First-principles data

Q: What does PBE give for CsCaBrCl$_{2}$ (P4/mmm) (remark: doubtful: the cell and its end members may not have kept one structure)?
A: The excess enthalpy over a mechanical mixture of Pm$\bar{3}$m CsCaBr$_{3}$ and Pm$\bar{3}$m CsCaCl$_{3}$ is 2.536 meV per atom.